DFT results

Task: estimate the r2SCAN on r2SCAN+rVV10 geometries result for a surface Al atom (bonded to 3 O, and to F of the adsorbate; 0.7 Å above the adsorbate-free surface's top heavy atom; one of 2 alike) beside reacted MoF6 (split into F4Mo (on Al and O) and 2 × F (on Al)) on bare α-Al2O3 (0001) substrate (coverage 0.73 per nm²) (remark: other products may be lower).
Answer: atoms-in-molecules (AIM) charge on Al in the ground state 2.49 e, q_Bader(Al) with the core hole (hole charge included) 2.98 e and range (max − min) of Al 2p3/2 shifts over like atoms in the initial-state approximation 0.36 eV